Simulation summary

Calculations on a Ga_Os center in OsAl in Pm-3m, no. 221 (rich limits set by the pure elements or spontaneous vacancies, ignoring other compounds) with RPBE on r2SCAN geometries (remark: not checked against measurements) yield a solution energy (Os-rich, Ga from bulk Ga) of 0.47 eV and a solution energy (Al-rich, Ga from bulk Ga) of -0.26 eV.